Q: What does PET-MAD-S 1.6 (machine-learned potential) give for YZnSn2 (space group P4/nmm) (uniaxial [100] strain of +2.4%)?
A: The strain energy per atom is 3.319 meV atom⁻¹ and the uniaxial stress (+ tensile, − compressive) is 1.967 GPa.

Task: estimate the MACE-MPA-0 (machine-learned potential) result for MgHf4N5 (space group I4/m) (uniaxial [001] strain of -0.75%).
Answer: strain energy per atom 0.740 meV atom⁻¹ and uniaxial stress (+ tensile, − compressive) -2.809 GPa

Q: What does MACE-MPA-0 (machine-learned potential) give for ordered In0.5Al0.5P0.75Sb0.25 (space group R3m) (biaxial ε_∥ = -1%, (11-20) plane)?
A: The strain energy per atom is 1.877 meV atom⁻¹ and the mean in-plane stress (negative in compression) is -1.195 GPa.

Task: estimate the PET-OMat-S (machine-learned potential) result for CaNi3Si2 (space group P6/mmm) (biaxial ε_∥ = -2%, (10-10) plane).
Answer: strain energy per atom 9.323 meV atom⁻¹ and mean in-plane stress (negative in compression) -5.451 GPa

Task: estimate the MACE-MPA-0 (machine-learned potential) result for UCo2Si2 (space group Fmmm) (ε_biax = +3% in the (001) plane, all other strains zero).
Answer: strain energy per atom 23.40 meV atom⁻¹ and mean in-plane stress (negative in compression) 8.129 GPa

Task: estimate the optPBE-vdW result for ZrPtSi (space group Pnma) (uniaxial [100] strain of +3.6%).
Answer: strain energy per atom 12.22 meV atom⁻¹ and uniaxial stress (+ tensile, − compressive) 6.321 GPa

Task: estimate the r2SCAN meta-GGA result for TcPdO4 (space group P2_1/c) (biaxial ε_∥ = +3%, (001) plane) (remark: doubtful: two programs disagree under PBEsol).
Answer: strain energy per atom 13.58 meV atom⁻¹

Task: estimate the PET-MAD-S 1.6 (machine-learned potential) result for Nb4Co3Ni3Cu2 (space group Pm) (ε_biax = +1.6% in the (001) plane, all other strains zero).
Answer: strain energy per atom 8.837 meV atom⁻¹ and mean in-plane stress (negative in compression) 6.776 GPa

Q: What does GGA-PBEsol give for Pb3Sn2Se5 (space group I4/mmm) (biaxial ε_∥ = -0.5%, (001) plane)?
A: The strain energy per atom is 0.690 meV atom⁻¹ and the mean in-plane stress (negative in compression) is -0.771 GPa.

Q: What does MACE-MPA-0 (machine-learned potential) give for LaLi3Al2 (space group P6/mmm) (uniaxial [11-20] strain of +0.5%)?
A: The strain energy per atom is -0.027 meV atom⁻¹ and the uniaxial stress (+ tensile, − compressive) is -0.078 GPa.

Q: What does PET-MAD-S 1.6 (machine-learned potential) give for Pd5PbAs (space group P4/mmm) (biaxial ε_∥ = -1.6%, (001) plane)?
A: The strain energy per atom is 5.389 meV atom⁻¹ and the mean in-plane stress (negative in compression) is -3.341 GPa.

Task: estimate the GGA-PBEsol result for Hg4Zn3Se2Te5 (space group R3m) (+4.5% shear strain between [1-100] and [0001]).
Answer: strain energy per atom 2.984 meV atom⁻¹ and σ_shear 0.707 GPa

Q: What does PET-OMat-S (machine-learned potential) give for Ta2Nb4As3Bi3 (space group Cm) (biaxial ε_∥ = +3%, (100) plane)?
A: The strain energy per atom is 23.69 meV atom⁻¹ and the mean in-plane stress (negative in compression) is 5.947 GPa.

Q: What does PET-OMAD-S (machine-learned potential) give for Cr3C2 (space group P4/mbm) (biaxial ε_∥ = +0.5%, (110) plane)?
A: The strain energy per atom is 0.666 meV atom⁻¹ and the mean in-plane stress (negative in compression) is 2.581 GPa.

Task: estimate the GGA-PBEsol result for SrSn2Se3 (space group Immm) (uniaxial [010] strain of +1.2%).
Answer: strain energy per atom 1.407 meV atom⁻¹ and uniaxial stress (+ tensile, − compressive) 1.455 GPa

Task: estimate the PET-MAD-S 1.6 (machine-learned potential) result for La2Sc2HfZrPt4 (space group C222) (+6.75% shear strain between [100] and [001]).
Answer: strain energy per atom 11.26 meV atom⁻¹ and σ_shear 2.326 GPa